First-principles data

r²SCAN run on SrCa3Cu in Pm-3m finished: unscreened plasma energy of free electrons = 3.17 eV, lowest plasmon = 4.21 eV, width of clear window above plasmon = 0.00 eV, plasmonic quality −ε1/ε2 at 633 nm = 1.2, sunlight absorbed by an opaque piece = 34 %, daylight through a 10 nm film = 55 %
r²SCAN run on ScZnSb2 in Cm finished: states at Fermi level with spin-orbit coupling = 0.42 per eV per atom
r2SCAN+rVV10 run on Fr2AgCl4 in P4/mmm finished: nearest neighbours (Ag–Cl) = 2.44 Å, nearest neighbours (Fr–Cl) = 3.58 Å
r²SCAN run on Mg2HfTi in R3m finished: permittivity at 633 nm (ε1) = -14, permittivity at 633 nm (ε2) = 34
r²SCAN run on Y3Pd7Ga4 in C2/m finished: formation energy = -0.9 eV per atom
r2SCAN shifted to the HSE06 gap run on Na4CrO5 in I4 finished: calculated onset above band gap = 0.05 eV, onset of direct absorption at 10 per μm = 3.37 eV, direct absorption at 589 nm = 0.00 per μm, efficiency of an ideal solar cell 0.5 μm thick by direct absorption = 6.5 %
r2SCAN+rVV10 run on C16H18O2S in P21 finished: electrons per atom (filled shells, S 3p) = 4.1, band centre from the valence band top (filled shells, S 3p) = -2.19 eV
r2SCAN+U run on ZnNiMnF6 in P-31c finished: net magnetic moment = 0.3 μB per atom
HSE06 run on CsRb2MgCl5 in Immm finished: calculated band gap = 6.1 eV
r²SCAN run on La3Pt8In in R3m finished: mean Bader basin volume (La) = 19.4 Å³, mean Bader basin volume (Pt) = 19.7 Å³, mean Bader basin volume (In) = 18.9 Å³
r2SCAN+U run on LaNiPuO6 in P-31c finished: energy above hull = 43 meV/atom, density = 6.99 g/cm³, formation energy with spin-orbit coupling = -2.684 eV/atom
r²SCAN run on Zr2CuAg in P4mm finished: permittivity at 633 nm (ε1) = 5.8, permittivity at 633 nm (ε2) = 27